Computed values

Compound & Symmetry & Case & Functional & Result & experiment \\
\hline
monoclinic K$_{2}$Sc$_{2}$HfS$_{6}$ & #12 & - & r2SCAN + spin-orbit coupling & electronic band gap at the r2SCAN+SOC level 1.96 eV & - \\
monoclinic FeRhIr$_{2}$ & #12 & - & r²SCAN & volume per atom 14 Å³/atom & - \\
monoclinic C$_{26}$H$_{38}$N$_{6}$Ni & #12 & - & r2SCAN+rVV10 & avg. Bader charge (N) -1.37 e; avg. Bader charge (H) 0.04 e; avg. Bader charge (Ni) 0.69 e; avg. Bader charge (C) 0.22 e & - \\
Al5Ge & Cmmm & - & r²SCAN & unscreened intraband plasma energy 10.87 eV; lowest principal unscreened plasma frequency 10.49 eV; ħω of the lowest plasmon 16.46 eV; plasmonic quality factor −ε$_{1}$/ε$_{2}$ at 633 nm 1.8; solar absorptance of an opaque sample 10 %; daylight transmittance of a 10 nm film 6 % & - \\
cubic NiRh$_{5}$S$_{8}$ & #216 & - & r²SCAN & DOS at the Fermi level 0.66 per eV per atom & - \\
orthorhombic La$_{2}$EuRhPt$_{2}$Pb$_{3}$ & #38 & 151Eu Mössbauer spectrum & r²SCAN & δ(Eu) relative to EuF$_{3}$ -7.7 mm/s; nuclear quadrupole coupling constant of europium 3.83 mm/s; principal component of the electric field gradient at the europium site 3.04 ×10²¹ V/m²; asymmetry parameter η of the Eu EFG tensor 0.08 & - \\
Rb2MnFeH6 & P-3m1 & - & r²SCAN & valence band edge splitting ΔE$_{v}$ between spin channels 0.20 eV; spin splitting between the conduction band edges 0.05 eV & - \\
orthorhombic CuNiRhS$_{4}$ & #74 & - & r²SCAN & shear modulus of elasticity 45.9 GPa; elastic modulus (E) 122 GPa; negative ratio of transverse to axial strain 0.32; crystallographic density D$_{x}$ 5.18 g cm⁻³; modulus of hydrostatic compression 116 GPa; A^U 0.04 & - \\
orthorhombic LiCrZrS$_{4}$ & #74 & - & r²SCAN & E_above_hull 11 meV/atom; cohesive energy E$_{c}$ 4.72 eV per atom; crystallographic density D$_{x}$ 3.34 g cm⁻³ & - \\
monoclinic Al$_{2}$S$_{3}$ & #9 & - & r²SCAN & E$_{form}$ -1.2 eV per atom & Al2S3 (P61): formation enthalpy = -172.9 kcal/mol (298 K, combustion microbomb calorimetry) \\
C15 ScIr$_{2}$ & #227 & - & r²SCAN & Sc 3d PDOS per atom integrated over occupied states 1.8; centre of gravity of the occupied Sc 3d states with respect to the Fermi energy -2.61 eV; Ir 5d PDOS per atom integrated over occupied states 8.0; centre of gravity of the occupied Ir 5d states with respect to the Fermi energy -3.34 eV & - \\
Ti2NbSe6 & C2/m & - & r2SCAN+rVV10 & average imaginary part of the interband relative permittivity (800–2500 nm) 14 & - \\